Simulation summary

hybrid DFT (HSE06) run on TiMo2Se2Te4 (No. 156), V_Te^× center (site 1 of 4), 36-atom supercell, referenced to the pure elements (remark: doubtful: it includes the strain energy of another functional's geometry) finished: formation energy = 2.90 eV
PET-OMAD-S (machine-learned potential) run on In2PSb (No. 2), V_P^× center (5-fold site), 36-atom supercell, referenced to the pure elements finished: formation energy = 0.67 eV
hybrid DFT (HSE06) run on EuRhSi3 (europium rhodium silicide) (No. 107), V_Si^× center (4-fold site), 25-atom supercell, referenced to the pure elements (remark: doubtful: it includes the strain energy of another functional's geometry) finished: formation energy = 1.85 eV
WC run on HgZn7Se8 (Pm), neutral Zn vacancy (site 7 of 7), 32-atom cell, from the pure elements (remark: doubtful: it includes the strain energy of another functional's geometry) finished: formation energy = 3.23 eV
optB88-vdW run on AgCu2GaS4 (silver copper gallium sulfide) (No. 31), V_Cu^× center, 32-atom supercell, referenced to the pure elements (remark: doubtful: it includes the strain energy of another functional's geometry) finished: formation energy = 1.81 eV
MACE-MPA-0 (machine-learned potential) run on AgHg2InS4 (silver mercury indium sulfide) (No. 121), V_Hg^× center, 32-atom supercell, referenced to the pure elements finished: formation energy = 1.55 eV
DFT (PBEsol) run on intermetallic CuAl5 (No. 187), V_Al^× center (site 3 of 3), 24-atom supercell, Cu-rich conditions finished: formation energy = 0.77 eV
SCAN+rVV10 run on In6Ga2Te3Se5 (No. 156), V_In^× center (site 4 of 6), 48-atom supercell, referenced to the pure elements (remark: doubtful: it includes the strain energy of another functional's geometry) finished: formation energy = 2.20 eV
MS0 run on double perovskite LiLa2ReO6, V_Re^× center, 40-atom supercell, referenced to the pure elements (remark: doubtful: it includes the strain energy of another functional's geometry) finished: formation energy = 1.29 eV
vdW-DF3-opt2 run on HfAuAg (I4mm), neutral C interstitial, 27-atom cell, from the pure elements (remark: doubtful: it includes the strain energy of another functional's geometry) finished: formation energy = 2.02 eV
hybrid DFT (HSE06) run on Sc4IrPd3 (P4/mmm), neutral Pd-on-Sc antisite (next to 8 Pd and 6 Sc), 32-atom cell, from the pure elements (remark: doubtful: it includes the strain energy of another functional's geometry) finished: formation energy = 0.43 eV
DFT (PBEsol) run on Ti3Mo3Ge2Si (No. 157), Ti_Ge^× center, 27-atom supercell, referenced to the pure elements finished: formation energy = 1.96 eV
hybrid DFT (HSE06) run on Ti6Sn2O (titanium tin oxide) (No. 225), Ti_i^× center, 36-atom supercell, referenced to the pure elements (remark: doubtful: it includes the strain energy of another functional's geometry) finished: formation energy = 3.66 eV
PET-MAD-S 1.6 (machine-learned potential) run on Cd2HgZn3S6 (cadmium mercury zinc sulfide) (No. 6), Hg_Cd^× center (site 2 of 2), 24-atom supercell, referenced to the pure elements finished: formation energy = 1.20 eV
hybrid DFT (HSE06) run on Hf4SiN3 (No. 194), Si_N^× center (site 1 of 2), 64-atom supercell, referenced to the pure elements (remark: doubtful: it includes the strain energy of another functional's geometry) finished: formation energy = 5.62 eV
PET-OMat-S (machine-learned potential) run on intermetallic Zr4ZnGa (No. 124), Zr_Zn^× center, 24-atom supercell, referenced to the pure elements finished: formation energy = 1.08 eV